Calculated properties

| Compound | Space group | System | Theory | Remark | Result |
|---|---|---|---|---|---|
| a-SiCN:H with 39 at.% H (modeled as Si<sub>36</sub>N<sub>22</sub>C<sub>28</sub>H<sub>54</sub>) | - | one NH3 molecule, at the bottleneck of one simulation cell, centered 1.88 Å from the nearest atom of the unperturbed glass, shortest guest–host contact H···H 1.65 Å | transition-state theory on r2SCAN+rVV10 | not checked against measurements; the glass is a bond-switching model; may hold only below about 10^4 Pa; a lower path may be missing; uncertain by an order of magnitude or more; a real film may be far more permeable | log10 of the permeability in mol/(m s Pa) (that cell's, dilute gas, 25 °C) -18.5 |
| wurtzite Al<sub>0.75</sub>Sc<sub>0.25</sub>N alloyed with Hf at 4.17% of the metal sites and C at 4.17% of the non-metal sites | - | fully relaxed Al<sub>34</sub>Sc<sub>12</sub>Hf<sub>2</sub>C<sub>2</sub>N<sub>46</sub> supercell, one special quasi-random structure | r2SCAN+rVV10 | this method missed its lab check | optical permittivity perpendicular to c 5.00; optical permittivity along c 5.35 |
| F on O's site in amorphous InGaZnO4 | - | at an O site originally bonded to Ga at 1.88 Å, Zn at 2.06 Å, Ga at 2.15 Å, In at 2.18 Å, Fermi level at the conduction band minimum, against ½F2 and ½O2 | HISS | a learned potential made the glass; not checked against measurements; one site in one model; may include the glass's own relaxation | formation energy (charge +1) -1.07 eV; formation energy (charge -1) 0.69 eV |
| hydroxylated m-HfO<sub>2</sub>(-111) slab with 2.3 singly coordinated and 2.3 bridge-bonded OH groups per nm² of surface | - | surface Hf atom (bonded to 6 O, and to S of the adsorbate; 1.8 Å below the adsorbate-free surface's top heavy atom) beside intact adsorbed MeSH, surface coverage 0.76 nm⁻² | HSE06 ΔSCF on r2SCAN+rVV10 geometries | its lab check passed, but had no case like this; less sure for a transition metal in a compound | core-level Hf 4f7/2 binding-energy shift (relative to the substrate's own line) 0.13 eV |
| gas-phase reaction Si(OEt)4 + H2O → Si(OH)(OEt)3 + EtOH | - | - | ωB97M-V//PBE0-D3(BJ) | not checked against measurements | reaction enthalpy at 298 K 6.6 kJ/mol; Gibbs energy of reaction at 298 K and 1 bar -6 kJ/mol; Gibbs energy of reaction at 500 K and 1 bar -16 kJ/mol; Gibbs energy of reaction at 700 K and 1 bar -27 kJ/mol |
| the gas-phase dissociative electron attachment e⁻ + Ru(EtCp)Et(CO)2 → Ru(EtCp)Et(CO)⁻ (rearranged) + CO | - | - | PBE0-D3(BJ)//ωB97X-D3(BJ) | not checked against measurements | thermochemical threshold energy at 0 K 0.98 eV |
| bare rutile TiO2(110) | - | ordered monolayer of the phosphonic acid C8H19O3P (R-PO(OH)2 → RPO3H* + H*, R = octyl, H* on a surface anion), molecules packed at 2.61 per nm², 1 to a cell | rev-vdW-DF2 | sensitive to the slab's thickness | number of gauche bonds in the tails 0 per cell; mean number of bonds to the surface 2 per molecule; mean bond length from the molecule's O to the surface's Ti 2.04 Å |
| cyclo[CH(SiI2)CHCHCHCH] adsorbed on Si-terminated ZrSi2(021) (axes c < a < b) | - | - | rev-vdW-DF2 | some starts fell apart, so it may be short-lived | longest C-C bond length within the adsorbate 1.55 Å |
| fluorinated α-Al<sub>2</sub>O<sub>3</sub>(0001) surface bearing 15.3 bridging F/nm², after 4.4 O/nm² were each substituted by 2 F | - | removal of one surface atom as AlF3(g), A = 1.37 nm² per surface cell | HSE06//r2SCAN+rVV10 | not checked against measurements; a rebuilt layer, which a real surface needn't reach; an upper bound | removal energy (at the easiest site found, with any ligands taken from the surface) 2.49 eV |
| gas-phase ion-pair formation e⁻ + AlH(NHMe) → AlH⁻ + NHMe⁺ (rearranged) + e⁻ | - | - | CCSD(T)//ωB97X-D3(BJ) | not checked against measurements | thermochemical threshold energy at 0 K 8.51 eV |
| ZrPdGe | No. 62 | at the r2SCAN equilibrium geometry, lattice constants ordered b < a < c | HSE06 | its Fermi surface is small, so slight doping could change this greatly | ballistic conductance per area (across the (111) plane) 0.0427 ×10¹⁵ S/m² |
| BN | F-43m | P on B's site, charge +1, 1 unpaired electron, no free-carrier scattering, 1e20 defects/cm³ | HSE06 (partly with r2SCAN force constants) + T-matrix and Boltzmann transport | the same calculation in r2SCAN missed its lab check on dopants that give free carriers; the defect's scattering is probably a little low; leaves out scattering by the defect's spin or reorientation | lattice thermal conductivity at 200 K 997 W/(m K); lattice thermal conductivity at 400 K 384 W/(m K); lattice thermal conductivity at 600 K 300 W/(m K) |